First-principles data

Calculations on Na4SrP2 (R-3m) with r2SCAN+SOC yield a direction-averaged hole mass mh (harmonic mean) of 0.722 m₀.
With r2SCAN+D3(BJ), we obtain for TlAlSSe (Pm, No. 6) a direction-averaged hole mass mh (harmonic mean) of 0.295 m₀.
Calculations on AlPSiS (P3m1, No. 156) with r2SCAN+D3(BJ) yield a direction-averaged hole mass mh (harmonic mean) of 0.551 m₀.
With DFT (r2SCAN), we obtain for Rb₂P₂SO₅ (Imm2, No. 44) a direction-averaged hole mass mh (harmonic mean) of 1.854 m₀.
Calculations on Al₂CTe (I4̄2d, No. 122) with optB88-vdW yield a direction-averaged hole mass mh (harmonic mean) of 0.409 m₀.
Calculations on ZnIn2S2Se2 (P1) with DFT (r2SCAN) yield a direction-averaged hole mass mh (harmonic mean) of 0.392 m₀.
Calculations on Hf₂N₂Se (P6₃/mmc, No. 194) with DFT-PBEsol yield a direction-averaged hole mass mh (harmonic mean) of 0.389 m₀, a G_VRH of 79.22 GPa, an E_Hill of 206.2 GPa, an elastic stiffness coefficient c11 of 287.5 GPa and an elastic stiffness coefficient c12 of 157.0 GPa.
With r2SCAN+D3(BJ)-ATM, we obtain for InSbF₆ (C2/m, No. 12) (remark: doubtful) a direction-averaged hole mass mh (harmonic mean) of 1.254 m₀.
Calculations on Ge₂Sn₂S₃Se (R3m, No. 160) with MS-PBEl (remark: doubtful) yield a direction-averaged hole mass mh (harmonic mean) of 0.379 m₀.
With DFT-PBEsol, we obtain for CsRb₄AgO₂Te (P4/mmm, No. 123) (remark: doubtful) a direction-averaged hole mass mh (harmonic mean) of 2.011 m₀.
With DFT (r2SCAN), we obtain for TiSi₄C₅ (I4̄m2, No. 119) (remark: doubtful) a direction-averaged hole mass mh (harmonic mean) of 0.603 m₀.
With mTASK, we obtain for Sn3S5Te (P31m) (remark: doubtful) a direction-averaged hole mass mh (harmonic mean) of 0.954 m₀.
With hybrid DFT (HSE06), we obtain for Ca₂AlNO₂ (Cmc2₁, No. 36) (remark: doubtful) a direction-averaged hole mass mh (harmonic mean) of 4.716 m₀.
Calculations on the tin cadmium sulfide SnCdS₂ (C2, No. 5) with DFT-PBEsol yield a direction-averaged hole mass mh (harmonic mean) of 0.384 m₀, a G_VRH of 13.30 GPa, an E_Hill of 34.88 GPa, a ν (Hill average) of 0.311 and a polycrystalline P-wave velocity of 3.060 km/s.
With DFT (r2SCAN), we obtain for K₄SeTe (R3̄m, No. 166) (remark: doubtful: two programs disagree under PBEsol) a direction-averaged hole mass mh (harmonic mean) of 2.270 m₀.
With rVV10, we obtain for LuSnSbTe₄ (R3m, No. 160) a direction-averaged hole mass mh (harmonic mean) of 0.511 m₀.
With DFT-PBEsol, we obtain for MgZn₃STe₃ (Pm, No. 6) a direction-averaged hole mass mh (harmonic mean) of 0.235 m₀, a G_VRH of 21.10 GPa, an E_Hill of 55.42 GPa, a ν (Hill average) of 0.313, a polycrystalline P-wave velocity of 3.961 km/s and a polycrystalline transverse sound velocity of 2.067 km/s.
Calculations on Ca2C4N4SeS3 (P1) with DFT-PBEsol (remark: doubtful) yield a direction-averaged hole mass mh (harmonic mean) of 1.325 m₀.
With mBJ, we obtain for the strontium oxide SrO₃ (Aea2, No. 41) a direction-averaged hole mass mh (harmonic mean) of 2.916 m₀.
With DFT (r2SCAN), we obtain for the calcium magnesium telluride CaMgTe₂ (R3̄m, No. 166) a direction-averaged hole mass mh (harmonic mean) of 0.368 m₀.
Calculations on CuAuHgSiSe₄ (I4̄, No. 82) with hybrid DFT (HSE06) yield a direction-averaged hole mass mh (harmonic mean) of 0.192 m₀.
Calculations on Na2CoSnO4 (P2/m) with HISS (remark: doubtful) yield a direction-averaged hole mass mh (harmonic mean) of 1.844 m₀.
Calculations on In₃Al₂PAs₄ (R3m, No. 160) with WC yield a direction-averaged hole mass mh (harmonic mean) of 0.115 m₀.
With DFT-PBEsol, we obtain for SrLaF5 (C2/c) (remark: doubtful) a direction-averaged hole mass mh (harmonic mean) of 2.381 m₀.